DFT results

## Ag₃Te₂ [P-3m1]
LDA results
remark: without LO-TO splitting
ω_max(Γ): 141 1/cm

## AgAlCu₂ [I4/mmm]
HSE06 results
remark: without LO-TO splitting
ω_max(Γ): 252 1/cm

## AuMnS2 [R-3m], on the lattice of AuCoS2
r²SCAN results
remark: doubtful: the cells may be in different spin or electronic states, so their differences needn't come from the stated change; without LO-TO splitting
ω_max(Γ): 499 1/cm

## AgBa₂Cu [R3m], -3% equibiaxial strain in (11-20), other strain components zero
r²SCAN results
remark: without LO-TO splitting
ω_max(Γ): 155 1/cm